[HSE06 ΔSCF on r2SCAN+rVV10 geometries] α-cristobalite SiO2(101) with 4.9 single silanols per nm², B atom (in BCl3HHfO2; bonded to 2 O, and to O of the surface) of the adsorbed product of the step B-O-H* + HfCl4 → B-O-HfCl3* + HCl (earlier: BCl3 binds at O-H and loses Cl as HCl, then H2O replaces the grafted group's Cl with OH, releasing HCl (twice)), coverage 0.61 per nm² (remark: not checked against measurements; the product may have lower forms): B 1s binding energy shift relative to B bonded to 3 Cl in gas-phase BCl₃ = -1.19 eV